First-principles data

Task: estimate the r²SCAN+rVV10 result for the reaction Sn-O-H* + SiH(NMe2)3 → Sn-O-SiH(NMe2)2* + HNMe2 (next cycle's ligand exchange; following O-H* + SnCl4 → O-SnCl3* + HCl and then O-SnCl3* + H2O → O-SnCl2(OH)* + HCl and then O-SnCl2(OH)* + H2O → O-SnCl(OH)2* + HCl and then O-SnCl(OH)2* + H2O → O-Sn(OH)3* + HCl; the grafted Sn is bonded to one O and one OH of the surface) on α-cristobalite SiO2(101) surface with 4.9 single silanol groups/nm² (calculated in a cell of 1.63 square nanometers) (remark: not checked against measurements; includes a rearrangement of the surface; the starting surface has a lower form).
Answer: reactant adsorption energy (negative if bound) -1.20 eV

Q: What does r²SCAN+rVV10 give for the reaction Si3H8(g) → SiH(SiH3)2* + H* (dissociative adsorption; SiH(SiH3)2 goes to the Ge rest atom and H to the Ge adatom) at an adatom and the nearest rest atom (bare Ge and bare Ge) on clean Ge(111)-2x2, adatom model (cell cross-section 1.66 nm² parallel to the surface) (remark: not checked against measurements)?
A: The adsorption energy before reaction (negative if bound) is -0.46 eV and the reaction energy relative to the separated reactants is -0.40 eV.